Computed values

| compound | system | theory | remark | log₁₀ of uptake rate on Si3N4 over SiO2 (lower limit, 150 °C) | log₁₀ of uptake rate on Si3N4 over SiO2 (lower limit, 250 °C) | log₁₀ of uptake rate on Si3N4 over SiO2 (lower limit, 350 °C) | upper estimate of the log10 relative uptake rate, Si3N4 versus SiO2, at 150 °C | upper estimate of the log10 relative uptake rate, Si3N4 versus SiO2, at 250 °C | upper estimate of the log10 relative uptake rate, Si3N4 versus SiO2, at 350 °C |
|---|---|---|---|---|---|---|---|---|---|
| amorphous Si3N4 (4.3 NH2 and 4.3 NH per nm²) relative to amorphous SiO2 (4.1 OH per nm²) | initial uptake of tricarbonyl(trimethylenemethane)ruthenium after the inhibitor trimethoxy(propyl)silane (100 Pa; a full layer wherever it stays), precursor at 10 Pa | transition-state theory on r2SCAN+rVV10 (no better than guessing on published processes) | this method missed its lab check on sticking probabilities; first steps on ideal surfaces, not a film's selectivity; one patch of a glass that a learned potential made; the limits are for a further step that takes 1 s or no time; the reference surface relaxed to a lower form; the slab has a lower form; this approach missed its lab check on selectivity | -6.2 | -6.6 | -5.3 | -2.2 | 0.0 | 2.2 |